tetragonal BaTiO3 [P4mm], Ba-site vanadium, each chemical potential set to the energy per atom of the pure element; DFT-HSE06 (remark: the perfect host is probably unstable at 0 K; a hybrid suits this metal reservoir poorly; not checked against measurements); formation energy with the Fermi level at midgap: 1.05 eV; ground-state defect charge for EF − EV = Eg/2: 3 e; E_form at the VBM (q = +3): -3.97 eV; E_form at the VBM (q = +1): -0.40 eV; E_form at the VBM (q = 0): 2.80 eV
P21/c-phase ZrO2 with 3.12% of the cation sites taken by Al and 1.56% of the anion sites taken by H, zero stress, one Zr31AlO63H special quasirandom structure (SQS); r²SCAN+rVV10 (remark: not checked against measurements); energy difference from the polar Pca2_1 phase, E − E(Pca2_1): -28.1 meV per formula unit
the aqueous cleavage of the Si-O bond of SiF3-OSiH3 (a cluster model of SiO2) by HF, 1 further explicit water, etchant at 1 mol/L, associative path; r²SCAN-D4/SMD//B3LYP-D4 (remark: this method missed its lab check); Gibbs energy of activation at 25 °C taken as the largest increase from the reactants or any preceding minimum: 55.9 kJ mol⁻¹; log10 k (Eyring, per bond, k in s⁻¹, 25 °C, 1 M etchant): 3.0
amorphous 1:2:1 indium-gallium-zinc oxide, O atom (neighbours Ga at 1.82 Å (which has 3 O), Ga at 1.87 Å (4 O), In at 2.38 Å (5 O); 2.36 Å from the defect) at an O vacancy holding one H (charge +1; as H on metal; the missing O was bonded to 1 In and 2 Ga; nearest metals Ga at 1.9 Å, In at 2.1 Å, Ga at 2.4 Å, Zn at 2.8 Å and In at 3.6 Å); r²SCAN ΔSCF (remark: not checked against measurements; a learned potential made the glass; without the cell's charged background, about 0.2 eV higher per unit of positive charge); EB(O 1s) − ⟨EB(O 1s, defect-free film)⟩: 0.75 eV